Crystal  System  Method  Remark  Result
thermally activated ALD of Ru on ruthenium (0001) with a Ru(η⁶-p-cymene)(η⁴-TMM) half-cycle followed by the NH₃ half-cycle  doses: 10 Pa for 2 s then 100 Pa for 10 s, with 5 s purges, cymene: p-cymene, tmm: trimethylenemethane  a mean-field microkinetic model on optB88-vdW//rev-vdW-DF2 (worse than guessing on published processes)  this model missed its lab check; the model has no sink for the precursor's carbon, so any that stays limits growth; no growth of Ru, with solid C favoured; that may be false, as this functional puts deposition too far uphill  net growth per cycle (GPC) of Ru at 100 °C 0.00 atoms/nm²; net growth per cycle (GPC) of Ru at 200 °C 0.00 atoms/nm²; net growth per cycle (GPC) of Ru at 300 °C 0.00 atoms/nm²
aqueous conversion of [MoO₃F(OH)]²⁻ to [MoO₃F₂(H₂O)]²⁻ by uptake of one neutral HF molecule  -  LC-ωPBE-D3(BJ)/SMD//B3LYP-D4 with no outer waters  not checked against measurements, and ωB97M-V/SMD's mean absolute error on binding constants is 8.1 log units  log K at 25 °C 4.7
Si-I  tantalum interstitial defect, ground-state configuration in each charge state  HSE06  -  change in defect formation energy at -1.5% volumetric strain under hydrostatic deformation, charge state 0 61 meV; change in defect formation energy at +1.5% volumetric strain under hydrostatic deformation, charge state 0 -56 meV; formation energy relative to the unstrained crystal at -2% biaxial strain in the (001) plane, most stable orientation, defect charge 0 81 meV; formation energy relative to the unstrained crystal at +2% biaxial strain in the (001) plane, most stable orientation, defect charge 0 -109 meV; formation enthalpy change of the defect in charge state 0 with uniaxial loading along [110] to -1% strain, preferred orientation 14 meV; formation enthalpy change of the defect in charge state 0 with uniaxial loading along [110] to +1% strain, preferred orientation -34 meV
near-interfacial V_O defect with one H atom added, a-Al₂O₃ on a-InGaZnO₄  a-InGaZnO₄ side of interface 2, d = 1.6 Å  r²SCAN  one site in one model; one charge is only metastable; the glass itself may hold the carrier; the passivant doesn't stay bonded at the defect; includes a wider rearrangement of the stack; an unsure charge correction; its depth differs with its charge; the same calculation in HSE06 missed its lab check  (+3/+1) charge transition level above the VBM of amorphous InGaZnO₄ 1.80 eV
the gas-phase reaction Ir(MeCp)(C4H6) → Ir(C4H6) + MeCp  C4H6: butadiene  ωB97M-V//PBE0-D3(BJ)  not checked against measurements  reaction enthalpy for bond cleavage at 298 K 527.3 kJ/mol; Gibbs free energy of reaction at 298 K and 1 bar 461 kJ/mol; Gibbs free energy of reaction at 500 K and 1 bar 416 kJ/mol; Gibbs free energy of reaction at 700 K and 1 bar 372 kJ/mol
w-AlN  diffusion of interstitial silver, path: the lowest for long-range travel within one plane, charge +1  HSE06  not checked against measurements  barrier height for migration 0.97 eV; volume of migration, defined as +∂E_m/∂p 2.4 Å3; dE_m/dε for in-plane biaxial strain, (001) plane (ε > 0 in tension) -71 meV/%; lower limit over orientations of the slope of hopping barrier versus tensile strain, uniaxial loading along [100] -28 meV/%; upper limit over orientations of the slope of hopping barrier versus tensile strain, uniaxial loading along [100] -20 meV/%
cleavage of the Ge–H bond in the Ge(SiH₃)₂(OH)–H cluster model of SiGe by HF₂⁻ in aqueous solution  1 M etchant, +3 explicit H2O, direct reaction, no adduct formed  ωB97M-V/C-PCM//B3LYP-D4  this method missed its lab check; the change with temperature is unreliable; ωB97M-V's barriers for Ge and SiGe are far above those from measured etch rates  base-10 logarithm of the per-bond Eyring rate in s⁻¹ at 80 °C and an etchant concentration of 1 mol L⁻¹ -4.9
α-cristobalite SiO₂(101) surface with a single-silanol density of 4.9 nm⁻²  reaction O-SiH(NMe2)2* + H2O + H2O → O-SiH(NMe2)(OH)* + HNMe2 + H2O (co-reactant's ligand exchange; following O-H* + SiH(NMe2)3 → O-SiH(NMe2)2* + HNMe2; the grafted Si is bonded to one O of the surface), 1.63 nm² surface cell  transition-state theory on r²SCAN+rVV10  this method missed its lab check on barriers; the products lie above the transition state  log k (base 10, s⁻¹) referenced to the adsorbed state, T = 100 °C -2.4; log k (base 10, s⁻¹) referenced to the adsorbed state, T = 200 °C 0.3; log k (base 10, s⁻¹) referenced to the adsorbed state, T = 300 °C 2.1; log k (base 10, s⁻¹) referenced to the adsorbed state, T = 400 °C 3.3
reaction Mo((CH3)3CN)2(N(CH3)2)2* → Mo((CH3)3CN)2(N(CH3)2)* + N(CH3)2* on Mo(110) precovered with 1.1 (CH3)3CN per nm²  surface cell area 1.75 nm²  harmonic transition-state theory on RPBE//rev-vdW-DF2  the barrier may be far too high, as the top wasn't joined to the reactant; no saddle, as the path falls straight to the products; may be too fast, as any rise to the separated fragments isn't counted  log10 of the reactive uptake coefficient at 300 °C, excluding site blocking by the layer -16.8
gas-phase reaction Sb(OEt)3 → Sb(OEt)2 + OEt  -  r²SCAN-D4//PBE0-D3(BJ)  not checked against measurements  reaction enthalpy for bond cleavage at 298 K 299.4 kJ/mol
clean W(110) surface  (cyclopentadienyl)tris(dimethylamido)hafnium adsorbed on a full inhibitor layer of bis(dimethylamino)dimethylsilane (bound by SiMe2(NMe2)2 → SiC4H12N* + C2H6N*; 1.3 per nm²), 1.48 nm² supercell  optB88-vdW//r²SCAN+rVV10  not checked against measurements  energy of molecular adsorption, with negative values meaning bound -0.90 eV
amorphous InGaZnO₄ with a low mass density of 4.75 g cm⁻³  O atom (bonded to 1 In, 1 Ga and 2 Zn; 3.64 Å from the defect) at an O vacancy holding two H (charge 0; as two H on metals; the missing O was bonded to 2 In, 1 Ga and 1 Zn; nearest metals Zn at 2.0 Å, Ga at 2.4 Å, In at 2.5 Å, In at 2.5 Å and Ga at 3.3 Å)  HSE06 on r²SCAN geometries  such values missed their lab check; a learned potential made the glass  C_Q(¹⁷O) -3.01 MHz